The (11-20) surface of Hg2SSe (P3m1) (8.5 Å film) was studied in RPBE, where its calculated minimum direct energy gap equals 0.987 eV. Within PET-OMat-S (machine-learned potential), NbCr₃C₄ (C2/m) is found to have a frequency of the lowest Γ-point optical mode (negative values denote imaginary frequencies) of -65.60 cm⁻¹. Within DFT-r2SCAN, Mg6CrZnO8 (P4/mmm) is found to have a density of states N(E) averaged over approximately EF ± 0.4 eV of 0.068 states/eV per atom, a near-EF spin polarization of 90.25 % and a largest on-site spin moment of 3.189 Bohr magnetons. LaPt₂Si₂ (P4/nmm) was studied in r²SCAN+rVV10, where its density of states N(E) averaged over approximately EF ± 0.4 eV equals 0.450 states/eV per atom.